alpha-quartz SiO₂, Fᵢ, C1-symmetric defect with net charge 0; RPBE at r2SCAN's lattice; bond length r(F–Si) in the defect centre 1.694 Å
a free-standing (-111) film of 5 cation layers cut from monoclinic (P21/c) HfO2, with 6 H2O taken up on each face per 44 Å² cell; r2SCAN+rVV10 (remark: not checked against measurements); energy measured from the monoclinic (P21/c) bulk and a reservoir of free H₂O at 0 K -256.5 meV per cation
interstitial N₂ molecule in a-GaZnO with Ga:Zn = 5:1, adjacent to a void, where the charge 0 state is an N₂ molecule with no metal bound to either N, Fermi energy at the conduction band edge, relative to gaseous N₂; HSE06 (relaxed in HSE06) (remark: a learned potential made the glass; not checked against measurements; without dispersion; one site in one model); energy of formation for charge state 0 1.27 eV
aqueous Si-Ge oxidation by CH3CO3H (SiGe cluster model: SiH₂F-GeH₃), stepwise oxidation mechanism, 3 additional explicit waters, etchant concentration 1 mol/L; PBE0-D3(BJ)/SMD//B3LYP-D4 (remark: this method missed its lab check); ΔG of the reactant complex vs. separated reactants (25 °C) 25.8 kJ/mol; ΔG(separated reactants → intermediate adduct) at 25 °C 35.3 kJ/mol; Gibbs energy of the second transition state relative to the separated reactants (Si-O forms, Ge-O forms, Si-Ge breaks and O-O breaks, 25 °C) 59.1 kJ/mol; relative free energy of the product complex (PC) at 25 °C, with the sum of the isolated reactants set to zero -428.8 kJ/mol
amorphous indium gallium zinc oxide with an atomic ratio of In:Ga:Zn = 1:1:4, Zn atom (bonded to 4 O; 2.51 Å from the defect) at interstitial H (charge +1; as a hydroxyl; nearest metals Zn at 2.5 Å, In at 2.6 Å, Ga at 2.7 Å, In at 2.8 Å and Zn at 2.9 Å); HSE06 on r2SCAN geometries (remark: such values missed their lab check; a learned potential made the glass); ⁶⁷Zn C_Q -16.2 MHz
CH3CHC adsorbed on Ru(0001); rev-vdW-DF2; shortest C–Ru bond length between adsorbate and surface 2.01 Å; longest carbon-carbon bond length in the adsorbate 1.51 Å; C–H bond length in the adsorbate 1.10 Å
O-vacancy defect near the interface between Al₂O₃ and Al₀.₂₅Ga₀.₇₅N(0001), Ga-face (0001) Al₀.₂₅Ga₀.₇₅N/amorphous Al₂O₃ interface 1, 1.1 Å on the a-Al₂O₃ side, bonded to 2 Al + 1 Ga; HISS (remark: one site in one model; a metastable level in HSE06; a lower structure may be missing; the same calculation in HSE06 missed its lab check); Et − Ev (+2/+1), Al₀.₂₅Ga₀.₇₅N 3.14 eV
gaseous MoHF5, name: pentafluorohydridomolybdenum; ωB97M-V without VV10//ωB97X-D3(BJ); dipole moment 0.91 D